Simulation summary

Calculations on Mn2Co5Ni in I4/mmm with r²SCAN yield a unit-cell parameter a of 4.955 Å and a c-axis lattice parameter of 7.539 Å.
Calculations on rhombohedral Cs5CuBi2 in R-3m with HSE06 yield a calculated VBM–CBM gap of 0.89 eV.
With LDA, we obtain for a nanosheet of monoclinic HfPtS3Se in Pm (2 monolayers) (remark: doubtful) an EA of 5.69 eV.
Calculations on the neutral lanthanum vacancy (14-fold site) in orthorhombic Mg3La4 in Cmmm (28-site supercell) with r²SCAN+SOC yield a DOS within ~0.4 eV of E_F of 1.238 states/eV per atom.
Calculations on tetragonal ordered Cd0.8Hg0.2Te in I-4m2 with r²SCAN yield a hole effective mass m_h* harmonically averaged over directions of 0.162 m_0.
With PBEsol, we obtain for a (110) slab of tetragonal In8Se in I4/mmm (t_film = 16.0 Å) a surface energy σ of 0.35 J/m2.
With PBEsol+DMFT, we obtain for Fe7GaN2 in Fm-3m a maximum dynamically screened moment of a d shell in the paramagnetic state of 2.758 μB and a largest instantaneous d-shell magnetic moment of 2.914 μB.
Calculations on a nanosheet of monoclinic NiTa2Se6 in C2/m (2 monolayers) with rVV10 yield a cleaving energy of 0.44 J/m2.
With r²SCAN+D3(BJ), we obtain for a sheet of TiVSnS6 in R3 (2 layers) an average nearest-neighbor distance of 2.342 Å, an out-of-plane distance between the outermost atoms of 8.440 Å and an average layer spacing d_avg of 5.658 Å.
With LDA, we obtain for Ti5SiCN3 in Imm2 a DOS within ~0.4 eV of E_F of 0.430 states/eV per atom.
With SevenNet-l3i5 (machine-learned potential), we obtain for tetragonal MgTa4Rh5 in P4/mmm (remark: without LO-TO splitting) a maximum zone-center phonon frequency (no LO-TO splitting) of 218 cm⁻¹.
With HSE06, we obtain for a slab model of the (001) surface of MnGaSn (around 12 angstroms thick, outermost tin swapped out for zinc) a magnetic moment per atom of 1.08 μB per atom.
With DSH, we obtain for germanium replacing tungsten (5-fold site) in triclinic La2W2O9 in P-1 (site fraction 1/4) a calculated E_LUMO − E_HOMO of 3.392 eV, a total magnetic moment per cell of 2 μB and a largest local magnetic moment (spin contribution) of 0.717 μB.
Calculations on monoclinic YInSeS2 in Cm with optB88-vdW (remark: doubtful: it includes the strain energy of another functional's geometry) yield a mixing enthalpy with respect to P3m1 YInSe3 and P3m1 YInS3 of 32.04 meV per atom.
With r²SCAN, we obtain for oxygen replacing sulfur in rhombohedral RhBiS2 in R-3m (site fraction 1/14) a substitution energy of -0.25 eV.
With LDA, we obtain for a (010) slab of monoclinic K2PbSSe in P21/m (t_film = 10.8 Å) a valence band maximum below the vacuum level of 4.26 eV.